Computed values

GaNb4C2 (Cmcm, no. 63), (130) facet, slab: large by RPBE => E_ads of OH (RPBE) -1.60 eV
Zn2CuSr2 (Cmcm, no. 63), (010) facet by RPBE (remark: relaxed again to a volume 10% larger than its try's) => E_ads of OH (RPBE) -1.57 eV
Pd6S (P-31c, no. 163) by RPBE (remark: +0.63 eV on another face) => E_ads of OH (RPBE) 0.87 eV
CdPdSb (F-43m, no. 216), (111) facet by RPBE => E_ads of OH (RPBE) 0.32 eV, E_ads of OOH (RPBE) 3.65 eV, ΔE_OH* − ΔE_OOH* calculated with RPBE -3.331 eV
RhSr2O4 (I41/acd, no. 142), (001) facet by RPBE => E_ads of OH (RPBE) 0.88 eV
Pd3Se4 (R-3m, no. 166), (0001) facet, slab: large by RPBE (remark: relaxed again to a volume 11% larger than its try's) => E_ads of OH (RPBE) 0.88 eV, E_ads of OOH (RPBE) 4.10 eV, ΔE_OH* − ΔE_OOH* calculated with RPBE -3.217 eV
hexagonal Mn5Si3, (0001) facet by RPBE => E_ads of OH (RPBE) -0.58 eV, E_ads of OOH (RPBE) 2.61 eV, ΔE_OH* − ΔE_OOH* calculated with RPBE -3.188 eV
CaPd3Au2 (P6/mmm) by RPBE (remark: −0.24 eV and −0.54 eV on other faces) => E_ads of OH (RPBE) -0.60 eV
double perovskite MoCoBa2O6, (111) facet, slab: large by RPBE => E_ads of OH (RPBE) -0.372 eV
Fe3Ni4Ga (I4/mmm), (114) surface by RPBE => E_ads of OH (RPBE) -0.38 eV, E_ads(Cl) from RPBE -1.22 eV, difference in adsorption energy (Cl minus OH) calculated with the RPBE functional -0.836 eV
Mn2Er2O7 (Fd-3m, no. 227), (211) facet by RPBE => E_ads of OH (RPBE) -0.51 eV, E_ads of OOH (RPBE) 2.68 eV, ΔE_OH* − ΔE_OOH* calculated with RPBE -3.187 eV
Zr2InN (P63/mmc), (0001) surface, slab: large by RPBE => E_ads of OH (RPBE) -2.343 eV
stannite-type ZnCu2GeSe4, (001) facet by RPBE (remark: relaxed again to a volume 9% larger than its try's) => E_ads of OH (RPBE) 1.25 eV, E_ads of OOH (RPBE) 4.32 eV, ΔE_OH* − ΔE_OOH* calculated with RPBE -3.063 eV
Zn16Sc2Ge (R3m, no. 160), (10-11) facet by RPBE (remark: relaxed again to a volume 8% larger than its try's) => E_ads of OH (RPBE) -0.73 eV, E_ads(Cl) from RPBE -1.39 eV, difference in adsorption energy (Cl minus OH) calculated with the RPBE functional -0.66 eV
NiCuSe2 (P-1, no. 2), (010) facet by RPBE => E_ads of OH (RPBE) 1.01 eV, E_ads of OOH (RPBE) 4.25 eV, ΔE_OH* − ΔE_OOH* calculated with RPBE -3.246 eV
NiCaGe (P4/nmm, no. 129), (001) facet by RPBE => E_ads of OH (RPBE) -1.30 eV, E_ads(Cl) from RPBE -2.33 eV, difference in adsorption energy (Cl minus OH) calculated with the RPBE functional -1.026 eV